First-principles data

At the r2SCAN+rVV10 level, polar orthorhombic (Pca21) HfO2 with Sr on 6.25% of the cation sites and Nb on 12.5% of the cation sites (stress-free, one quasi-random Hf26Nb4Sr2O64 cell) shows a mean Bader charge on Nb atoms of 2.87 e, a mean Bader charge on Hf atoms of 2.73 e, a mean Bader charge on Sr atoms of 1.59 e and a mean Bader charge on O atoms of -1.34 e.